Calculated properties

Crystal	Space group	System	Theory	ΔV/V0 [%]
tetragonal Ge₄AsP₃	No. 107	3 GPa	r2SCAN meta-GGA	-3.365